Calculated properties

Task: estimate the rev-vdW-DF2 result for H2S over Ru(0001) partly covered by a (2×2) O adlayer of one-quarter monolayer in hcp threefold hollows (coverage 0.99 per nm², intact).
Answer: shortest bond from adsorbate S to surface Ru 2.40 Å

Q: What does r²SCAN+rVV10 on rescaled rev-vdW-DF2 geometries give for subsurface interstitial F under the Mo(110) surface (1.8 F atoms/nm², most stable site 2.15 to 4.3 Å deep) (remark: the same calculation in rev-vdW-DF2 missed its lab check on pure metals)?
A: The absorption energy (F taken from gaseous HF minus ½ H2, negative if exothermic) is 3.88 eV and the energy relative to F on the surface is 5.43 eV.

Q: What does binary-encounter-Bethe (BEB) theory on Hartree-Fock orbitals with an ωB97M-V threshold give for gaseous FCO (name: fluoroformyl radical) (remark: not checked against measurements)?
A: The electron energy at the peak of the ionization cross section is 111 eV.

Q: What does rev-vdW-DF2//r²SCAN+rVV10 give for the reaction SiH3CH3(g) + H* → SiH2CH3* + H2(g) (exchange with a surface group; the two bonds swap partners) at a surface Ge atom next to Si on 2×1-reconstructed silicon (001) surface passivated with hydrogen (2.36 nm² cell) (remark: not checked against measurements; a state may be no true minimum)?
A: The reverse barrier (from the adsorbed products) is 2.01 eV.

Q: What does r²SCAN+rVV10 give for the reaction Si-H + HCl → Si-Cl + H2 of one molecule with one Si-H bond in hydrogenated amorphous silicon carbonitride (SiCN:H) with 39% H (modelled as Si36N22C28H54) (at one 1.49 Å bond picked for a low transition state, with the attacked Si bonded to 1 H, 1 N and 2 C, and the leaving H to 1 Si, with the molecule beside it, before it reacts) (remark: the glass is a bond-switching model)?
A: The Bader charge of the attacked Si is 2.84 e, the Bader charge of the leaving H is -0.67 e, the Bader charge of the molecule's Cl is -0.38 e and the Bader charge of the transferred H is 0.33 e.

Task: estimate the r²SCAN+rVV10 result for the oxygen dangling bond (two hafnium neighbors) with added hydrogen close to the interface of amorphous HfO2 on single-layer WSe2 (1.0 Å into the amorphous HfO2 from interface 2) (remark: one site in one model; this method missed its lab check).
Answer: O-H bond length (charge state 0) 0.979 Å, harmonic O-H stretch wavenumber (charge state 0) 3524 cm-1, anharmonic O-H stretch wavenumber (charge state 0) 3317 cm-1, harmonic O-D stretch wavenumber (charge state 0) 2566 cm-1 and anharmonic O-D stretch wavenumber (charge state 0) 2456 cm-1

Q: What does HSE06-D3//r²SCAN+rVV10 give for Ti(OMe)4 adsorbed on bare anatase TiO2(101) (coverage 0.86 per nm², intact) (remark: not checked against measurements; counts from the monomer, though the vapour can be largely dimers)?
A: The adsorption energy (negative if bound) is -2.72 eV.

Task: estimate the PBEsol result for a substitutional Zn impurity in aluminium (remark: this method missed its lab check).
Answer: change in formation energy at a hydrostatic volume change of -1.5% -14 meV, change in formation energy at a hydrostatic volume change of +1.5% 13 meV, change in formation energy at -2% biaxial strain in the (111) plane -23 meV, change in formation energy at +2% biaxial strain in the (111) plane 16 meV, change in formation energy at -1% strain under uniaxial stress along [100] -2 meV and change in formation energy at +1% strain under uniaxial stress along [100] 4 meV

Q: What does rev-vdW-DF2 give for the elementary step *SiH2Cl2 → *SiHCl2 + *H on the Si/Ti-terminated (131) facet of TiSi2 (C54 structure, a < b < c) (remark: this method missed its lab check; it probably has a faster way to split)?
A: The activation barrier from the adsorbed reactant is 0.00 eV and the energy of the transition state relative to the gas-phase reactant is -1.65 eV.

Q: What does PBEsol on r²SCAN+rVV10 geometries give for Fe in place of Ti paired with a vacancy of O at the head-to-tail 90° domain wall on (101) in tetragonal PbTiO3 (charge +1, defect at (0.5, 0.5, 0.5) and (1, 0.5, 0.5) of the non-polar parent's cell, one defect per 89 Å² of wall) (remark: not checked against measurements; the periodic cell distorts the wall's potential step; uncorrected for its images' field, which can attract the wall)?
A: The binding energy to the wall (positive if they attract) is 0.014 eV and the size of its energy difference between the two domains is 0.427 eV.

Q: What does HSE06 give for oxygen vacancy near the a-SiO2/a-InGaZnO4 interface (model 2) (0.4 Å into the amorphous SiO2 from interface 1, total charge +1, reaction: H in the O vacancy → the vacancy + H on a nearby anion) (remark: one path at one site in one model; an end point may not be fully relaxed; may include a change elsewhere in the stack; more than one step, with one saddle converged; not checked against measurements)?
A: The forward barrier is 2.41 eV.

Q: What does ωB97M-V/SMD//B3LYP-D4 give for the aqueous cleavage of the Si-O bond of Si(CH3)2(OH)-OSi(OH)3 (a cluster model of a low-k organosilicate) by water (helped by H3PO4) (3 further explicit waters, etchant at 1 mol/L, associative path) (remark: this method missed its lab check; the change with temperature is unreliable)?
A: The Gibbs energy barrier at 80 °C (largest rise from the reactants or any minimum reached first) is 112.7 kJ/mol, the log10 of the Eyring rate per bond in s⁻¹ (80 °C, 1 mol/L of etchant) is -3.8, the Gibbs energy barrier at 160 °C (largest rise from the reactants or any minimum reached first) is 130.8 kJ/mol and the log10 of the Eyring rate per bond in s⁻¹ (160 °C, 1 mol/L of etchant) is -2.8.

Task: estimate the PBE0-D3(BJ)//ωB97X-D3(BJ) result for the gas-phase dissociative ionization e⁻ + GaCl2(NEtMe) → GaCl(NEtMe) + Cl⁺ + 2 e⁻ (remark: not checked against measurements).
Answer: thermochemical threshold energy at 0 K 17.25 eV

Q: What does detailed balance with unit sticking on rev-vdW-DF2 give for Co/Si-terminated CoSi(100) with adsorbed SiF2 (remark: this method missed its lab check on binding energies)?
A: The log10 of the desorption rate constant in s⁻¹ (200 °C) is -5.5, the log10 of the desorption rate constant in s⁻¹ (300 °C) is -1.7 and the log10 of the desorption rate constant in s⁻¹ (400 °C) is 0.9.

Task: estimate the transition-state theory on r²SCAN+rVV10 result for the reaction [C6H5N]H* + Ru(EtCp)2 → [C6H5N]Ru(EtCp)* + EtCpH (Ru(EtCp)2 = bis(ethylcyclopentadienyl)ruthenium) at a full inhibitor layer of aniline (bound by aniline + OH* → C6H6N* + H2O; 4.2 per nm²), less one molecule per cell, on amorphous HfO2 with 6.7×10¹⁴ OH/cm² (1.19 nm² cell, gas at 10 Pa) (remark: not checked against measurements; one patch of a glass that a learned potential made; with estimated vibrations).
Answer: log10 of the net rate per site in s⁻¹, ignoring competing reactions (150 °C) -26.4, log10 of the net rate per site in s⁻¹, ignoring competing reactions (250 °C) -21.7 and log10 of the net rate per site in s⁻¹, ignoring competing reactions (350 °C) -18.5

Q: What does PBE0-D3(BJ)//ωB97X-D3(BJ) give for the gas-phase dissociative electron attachment e⁻ + ScH(NHMe)2 → Sc(NHMe)2⁻ + H (remark: not checked against measurements)?
A: The thermochemical threshold energy at 0 K is 2.46 eV.